We ran DFT-PBEsol on ordered Ga$_{0.2}$Al$_{0.8}$P$_{0.2}$As$_{0.8}$ (Imm2) and found that its calculated VBM–CBM gap is 1.33 eV.
We ran DFT (LDA) on C$_{6}$H$_{5}$BrN$_{2}$ (P$\bar{1}$) and found that its calculated VBM–CBM gap is 1.92 eV.
When BaSrZr2O6 (R3m) (at 15 GPa) is calculated with DFT-HSE06 (remark: doubtful: the cell's symmetry or starting geometry may have kept it from a lower structure), the calculated VBM–CBM gap is 5.00 eV.
We ran vdW-DF3-opt2 on Sc3Au2Zn2Sn2 (Cm) and found that its calculated VBM–CBM gap is 0.00 eV.